Task: estimate the RPBE result for a single Pt adatom on 2 ML pseudomorphic Ag/Pt(111) (remark: not checked against measurements; the added element's arrangement is assumed).
Answer: ΔE_hop, easy direction 0.098 eV

Q: What does r²SCAN give for an O atom (bonded to 2 In and 1 Ga; 2.73 Å from the defect) at an O vacancy with one H 2.3 Å away (charge -1; as H on metal; the missing O was bonded to 3 In; the metals nearest to the vacant site are In at 1.5 Å, In at 1.9 Å, In at 2.3 Å, In at 3.1 Å and In at 3.5 Å) in amorphous In-Ga-Zn oxide (In:Ga:Zn = 10:1:1) (remark: not checked against measurements; a learned potential made the glass; it may ionize in a larger cell; metals trap two of the electrons, and in HSE06 such forms are almost never as stable as charge +1; without the cell's charged background, about 0.2 eV higher per unit of positive charge; with the core hole its sign may differ)?
A: The O 1s BE shift (initial state only) vs. mean O BE of the defect-free film is -0.25 eV and the initial-state oxygen 1s core-electron binding energy minus that of the same atom without the defect is -0.05 eV.

Task: estimate the r2SCAN molecular dynamics result for the recoil ejection of O from the surface of initially bare Ru(0001), then modified (added O: 5.3 per nm²) (kick along the outward normal to the O atom, which has 3 O-Ru bonds to the surface and is outermost, 0.76 nm² cell at 0 K, one trajectory after a recoil of 5.67 eV).
Answer: O restoring force (t = 6.82 fs) 4.57 eV/Å, O restoring force (t = 15.82 fs) 2.60 eV/Å, O restoring force (t = 29.09 fs) 1.22 eV/Å, O restoring force (t = 43.62 fs) 0.50 eV/Å and O restoring force (t = 64.62 fs) 0.26 eV/Å

Task: estimate the HSE06 on r2SCAN geometries result for an O atom (neighbours Ga at 1.86 Å (which has 5 O), Zn at 1.87 Å (4 O), Zn at 1.91 Å (4 O); 2.98 Å from the defect) at an O vacancy (charge +2; the missing O was bonded to 1 Ga and 3 Zn; nearest metals Zn at 1.7 Å, Ga at 2.3 Å, Ga at 2.6 Å, Zn at 2.8 Å and Zn at 2.8 Å) in a-In–Ga–Zn–O with cation ratio In:Ga:Zn = 1:3:6 (remark: such values missed their lab check; a learned potential made the glass; includes a lasting rearrangement of the glass).
Answer: ¹⁷O quadrupole coupling constant (C_Q) 5.47 MHz and asymmetry ηQ of the quadrupole coupling tensor 0.50

Task: estimate the r2SCAN+rVV10//rev-vdW-DF2 result for MoO₂I₂(a) → MoOI₂(a) + O(a) on the Mo(321) surface with a preadsorbed silicon density of 5.4 atoms/nm² (1.11 nm² cell) (remark: the same calculation in rev-vdW-DF2 missed its lab check on clean surfaces' barriers).
Answer: apparent activation energy relative to the gas-phase reactant -4.57 eV and change in apparent activation energy relative to the clean surface, both measured from the gas phase 3.06 eV

Task: estimate the RPBE//rev-vdW-DF2 result for cleavage of Ta(CH₃)₃Cl₂* into Ta(CH₂)(CH₃)₂Cl₂* + H* on a TaSi₂(101̄2) slab terminated by Si and pre-covered by 3.9 N(CH₃)₂ per nm² (1.53 nm² cell) (remark: the surface itself rearranges; the layer rearranges into a higher form than its reference, and a lower one may exist; getting through the layer probably has a higher barrier; it binds differently on the clean surface).
Answer: change in apparent activation energy relative to the clean surface, both measured from the gas phase 3.20 eV

Task: estimate the r2SCAN on HSE06 geometries result for the V_N-B_N associate in hexagonal boron nitride (at the measured lattice, charge 0, spin 1/2, about Cs symmetry, nucleus: B with 2 N at 1.43 to 1.44 Å and 1 B at 1.58 Å, 1.58 Å from the atom with the most spin) (remark: in a test radical the isotropic part was over 25% off the all-electron value).
Answer: a_iso(¹¹B) -16.5 MHz and ¹¹B anisotropic hyperfine constant b (A∥ = a + 2b) 2.43 MHz

Task: estimate the DD-PBE0 on HSE06 geometries result for the Mn_Ga-In_Ga associate in alpha-gallium nitride (charge 0, spin 2, about Cs symmetry, nucleus: Ga with 4 N at 1.93 to 1.96 Å, 3.23 Å from the atom with the most spin, mean of 2 alike) (remark: the isotropic part lacks core polarization).
Answer: gallium-69 contact hyperfine constant 18.7 MHz and ⁶⁹Ga anisotropic hyperfine parameter b (A∥ = a + 2b) 1.41 MHz

Q: What does RPBE//r2SCAN+rVV10 give for the reaction Zr* + 4 F* + 4 Htfac(g) → Zr vacancy + Zr(tfac)4(g) + 4 HF(g) (tfac = trifluoroacetylacetonate) at a top Zr atom (originally bonded to 6 F; already out on the surface, 6.4 Å from its lattice site) on F-terminated m-ZrO₂(1̄11) (18.0 F nm⁻²) (in a rebuilt form of the surface, 1.33 nm² cell) (remark: r2SCAN+rVV10 missed its lab check on which materials etch; the surface has many rebuilt forms, and lower ones may exist; the surface is metastable, as it has a lower form)?
A: The energy of the overall reaction per atom removed is 2.64 eV.

Q: What does r²SCAN give for a vanadium dopant on a Zr site in zircon-type ZrSiO₄?
A: The unpaired-electron count n_unp at a net charge of +1 is 0.0, the unpaired-electron count n_unp at a net charge of 0 is 1, the unpaired-electron count n_unp at a net charge of -1 is 2, the unpaired-electron count n_unp at a net charge of -2 is 3, the local magnetic moment on the V atom in charge state 0, within its PAW sphere is 1.05 Bohr magnetons and the local magnetic moment on the V atom in charge state -1, within its PAW sphere is 1.87 Bohr magnetons.

Q: What does rev-vdW-DF2 give for an ordered monolayer of the phosphonic acid C4H11O3P (R-PO(OH)2 → RPO3H* + ½ H2, R = butyl) on bare θ-TaN(0001), ending in Ta (3.84 molecules per nm², 2 per cell) (remark: not checked against measurements)?
A: The bare-surface work function Φ0 is 5.26 eV.

Q: What does rev-vdW-DF2 give for the splitting of surface-bound SiHCl₃ into surface-bound SiHCl₂ and Cl on the Co/Si-terminated (100) face of CoSi already carrying 20.5 adsorbed cobalt atoms per square nanometer (1.17 nm² cell) (remark: further bonds break past the saddle)?
A: The r(Si···Cl) of the scissile bond in the transition structure is 2.13 Å, the ν‡ (magnitude of the imaginary frequency, fixed slab) is 135 cm-1, the net charge on the adsorbate at the saddle point (Bader partitioning) is -0.17 e and the zero-point energy contribution to the forward activation barrier is -0.02 eV.

Task: estimate the r2SCAN-D4//ωB97X-D3(BJ) result for the gas-phase protolysis GaClF2 + HCl → GaCl2F + HF (remark: the same calculation in ωB97M-V missed its lab check on activation energies; the saddle lies below the separated products).
Answer: enthalpy barrier at 298 K with respect to the free reactants on the singlet potential energy surface -45.7 kJ mol⁻¹

Q: What does r2SCAN+rVV10 give for antipolar Pbca-Hf₀.₅Zr₀.₅O₂ with 6.25% of the host cations replaced by praseodymium and 1.56% of the oxygen sites left vacant to compensate (stress-free, one quasi-random Hf15Zr15Pr2O63 cell)?
A: The average Bader charge of Pr is 2.21 e, the average Bader charge of Hf is 2.73 e, the average Bader charge of Zr is 2.68 e and the average Bader charge of O is -1.36 e.

Task: estimate the HSE result for the Ge_Al-Ge_Al associate in sapphire (alumina) (charge -1, spin 1/2, about C1 symmetry, nucleus: Ge with 6 O at 1.90 to 2.14 Å, part of the defect and with the most spin) (remark: this charge is never the stable one; the isotropic part lacks core polarization).
Answer: smallest-magnitude principal value of the ⁷³Ge hyperfine tensor -1510 MHz, ⁷³Ge hyperfine principal value A2 (ordered by magnitude) -1510 MHz and ⁷³Ge A-tensor eigenvalue of largest magnitude -1519 MHz

Q: What does PBEsol on r2SCAN geometries give for vacancy-mediated In diffusion in hafnium (space group P6₃/mmc) (on Hf's site, paired with a vacancy of Hf) (remark: not checked against measurements)?
A: The in-plane migration barrier, (001) plane is 0.96 eV, the upper limit on the migration energy for diffusion in all three dimensions is 1.00 eV, the E_saddle,max (solute hops) − E_min (solute–vacancy pair) is 0.96 eV and the solute–vacancy binding energy (positive = attractive) is 0.08 eV.

Q: What does r2SCAN+rVV10 give for the reaction B2H6(g) → BH3* + BH3(g) (dissociative adsorption; one BH3 stays on the Ga atom) at the two atoms of one dimer (bare Ge and bare Ga) on otherwise H-passivated Ge(001)-2×1 surface (2.56 nm² cell) (remark: not checked against measurements)?
A: The E_ads of the unreacted molecule (negative = bound) is -0.36 eV and the reaction energy from separated reactants to separated products is 0.63 eV.

Task: estimate the r²SCAN result for titanium-doped HfO₂, antipolar orthorhombic phase (Pbca), dopant concentration 6.25% of cation sites (clamped to the polar phase's (001) plane at +1% biaxial strain, in its own lowest orientation, one quasi-random Hf30Ti2O64 cell) (remark: not checked against measurements).
Answer: total energy relative to the ferroelectric orthorhombic (Pca2_1) film -10.6 meV per formula unit

Q: What does r²SCAN give for planar-constrained hexagonal h-AlN doped with Zr on 6.25% of cation sites and charge-balanced by 2.08% cation vacancies (clamped to the wurtzite phase's (0001) plane at -3% biaxial strain, one quasi-random Al44Zr3N48 cell) (remark: the same calculation in HSE06 missed its lab check)?
A: The calculated energy gap (counting any defect levels) is 2.96 eV.

Q: What does LC-ωPBE-D3(BJ)/SMD//B3LYP-D4 give for the aqueous-phase scission of the Si-O linkage by H₃PO₄ with H₃O⁺ in the Si(CH₃)₂(OH)-OSiH₃ cluster representing a low-κ organosilicate dielectric (3 further explicit waters, etchant at 1 mol/L, its parts already together, direct path with no adduct) (remark: this method missed its lab check; the change with temperature is unreliable)?
A: The lg(k/s⁻¹) per bond from Eyring theory at 80 °C and c(preassociated etchant) = 1 mol/L is -1.5 and the lg(k/s⁻¹) per bond from Eyring theory at 160 °C and c(preassociated etchant) = 1 mol/L is -0.8.

Task: estimate the LAK on r2SCAN geometries result for a Ga atom (with a share of the trapped electrons; neighbours O at 1.87, 1.87 and 1.88 Å; nearest metal Ga at 2.44 Å; 1.56 Å from the defect) at an O vacancy (charge 0; the missing O was bonded to 2 Ga and 1 Zn; nearest metals Ga at 1.6 Å, Ga at 1.7 Å, Zn at 2.7 Å, Ga at 3.4 Å and Zn at 3.5 Å) in a-In–Ga–Zn–O with cation ratio In:Ga:Zn = 2:3:1 (remark: such values missed their lab check; a learned potential made the glass).
Answer: C_Q (e²qQ/h) of ⁷¹Ga -19.8 MHz and asymmetry ηQ of the quadrupole coupling tensor 0.55

Q: What does rev-vdW-DF2 give for an ordered monolayer of the sulfonic acid C8H18O3S (R-SO3H → RSO3* + ½ H2, R = octyl) on unmodified silver (111) (4.63 molecules per nm², 1 per cell) (remark: this kind of calculation missed its lab check; such tilts were far too large)?
A: The tail-group tilt (from surface normal) is 38 °.

Q: What does rev-vdW-DF2 give for an ordered monolayer of the carboxylic acid C13H10O2 (R-COOH → RCOO* + ½ H2, R = biphenyl-4-yl) on bare Au(111) (3.43 molecules per nm², 1 per cell) (remark: this kind of calculation missed its lab check; such tilts were far too large; without the herringbone reconstruction)?
A: The tail-group tilt (from surface normal) is 44 °.

Task: estimate the r²SCAN result for an O atom (bonded to 1 In and 3 Zn at 1.91 to 2.05 Å) in a-In–Ga–Zn–O with cation ratio In:Ga:Zn = 5:1:6 (defect-free, quenched sample 7) (remark: such values missed their lab check; a learned potential made the glass).
Answer: ¹⁷O quadrupole coupling constant (C_Q) -2.98 MHz and asymmetry ηQ of the quadrupole coupling tensor 0.16

Q: What does HSE06 ΔSCF on r2SCAN geometries give for the V_O-Lu_Hf associate in monoclinic hafnium oxide (charge -1, on the O site with 4 Hf at 2.14 to 2.25 Å, atom: Hf with 6 O at 2.05 to 2.23 Å, 2.2 Å from the defect) (remark: such values missed their lab check, which had only other elements; the frozen core may make Hf's shifts 10 to 20% too large)?
A: The Hf 4f core-electron binding energy shift (ΔCEBE) relative to the pristine lattice is -0.98 eV.

Q: What does transition-state theory on HSE06//r2SCAN+rVV10 with r2SCAN+rVV10's prefactor give for a single Re adatom on monolayer WS2 (remark: the same calculation in r2SCAN+rVV10 missed its lab check on barriers; the adatom is metastable, as it's lower once it enters or rearranges the surface; assumes that the spin changes freely along the path)?
A: The surface-diffusion hop rate per path, lowest-barrier direction, 25 °C is 4.1e+06 s⁻¹, the surface-diffusion hop rate per path, lowest-barrier direction, 100 °C is 9.8e+07 s⁻¹, the surface-diffusion hop rate per path, lowest-barrier direction, 250 °C is 3.7e+09 s⁻¹ and the surface-diffusion hop rate per path, lowest-barrier direction, 400 °C is 2.8e+10 s⁻¹.

Q: What does r2SCAN+rVV10 give for the band of the bend of OH bonded to Ga and In (mixed with the bend of NH bonded to C and Si; the lower in wavenumber of 2 such; one mode per cell) at the reacting site before the step O-H* + O-SiH2(NHtBu)* → (O)2SiH2* + tBuNH2 (earlier: SiH2(NHtBu)2 binds at O-H and loses NHtBu as tBuNH2) on amorphous InGaZnO₄ with 6.9 OH/nm² (1.2 nm² cell) (remark: not checked against measurements; one small patch, and a learned potential made the glass)?
A: The IR band intensity per simulation cell (electric field along the surface normal) is 27 km/mol.

Task: estimate the r2SCAN+rVV10//rev-vdW-DF2 result for the reaction Si2H6* → 2 SiH3* on Si-terminated IrSi(011) (axes b < a < c) precovered with 2.5 CH2CHCH2 per nm² (1.57 nm² cell) (remark: the same calculation in rev-vdW-DF2 missed its lab check on clean surfaces' barriers; the path may rise further; any barrier to entering the layer is left out; only an estimate, as no saddle converged).
Answer: apparent activation energy relative to the gas-phase reactant -0.20 eV

Q: What does transition-state theory with Eckart tunneling on ωB97M-V//ωB97X-D3(BJ) give for SiI(OCH₃)₃ + HI → SiI₂(OCH₃)₂ + CH₃OH (gas-phase protonolysis) (remark: this method missed its lab check on rates)?
A: The log10 k_HPL at 100 °C (k in cm³/molecule/s) is -26.2, the log10 k_HPL at 200 °C (k in cm³/molecule/s) is -23.7, the log10 k_HPL at 300 °C (k in cm³/molecule/s) is -21.9 and the log10 k_HPL at 400 °C (k in cm³/molecule/s) is -20.7.

Q: What does DD-r2SCAN give for the Zr_Si-S_O associate in α-quartz silica (net spin 1 μB at charge +3 and 0 μB at charge +2, in a metastable form at charge +3) (remark: it has rearranged away from the named sites; an unsure charge correction)?
A: The E(+3/+2) - E_VBM is 1.50 eV and the E_CBM - E(+3/+2) is 9.09 eV.

Q: What does a mean-field microkinetic model on rev-vdW-DF2 (worse than guessing on published processes) give for thermal ALD of RuAl on Al-terminated RuAl(100) from Ru(C6H6)(chd), then Al(C2H5)3 (doses: 10 Pa for 2 s then 100 Pa for 10 s, with 5 s purges, chd: 1,3-cyclohexadiene) (remark: this model missed its lab check; growth from the precursor alone may be false; the model has no sink for the precursor's carbon, so any that stays limits growth; the cycles deposit an excess of the co-reactant's metal, off the film's composition; the co-reactant alone keeps depositing its own metal)?
A: The net Ru GPC at 400 °C is 0.63 atoms/nm².

Q: What does PBEsol ΔSCF on HSE06 geometries give for a Zn atom (bonded to 3 O at 1.97 to 2.16 Å and 1 Zn at 2.81 Å; 1.8 Å from the defect's centre; 2.9 Å into the amorphous InGaZn4O7 from the interface) at an O vacancy (charge 0; 2.2 Å into the amorphous InGaZn4O7 from the interface) in a stack of a-Al₂O₃/a-InGaZn₄O₇ stack (remark: atoms' shifts narrowly missed their lab check; one small model of the interface)?
A: The change in the same atom's Zn 2p binding energy on introducing the defect is 0.14 eV, the initial-state Zn 2p binding energy shift relative to the same atom in the defect-free structure is 0.68 eV and the final-state contribution to the Zn 2p core-level shift relative to the same atom without the defect is -0.54 eV.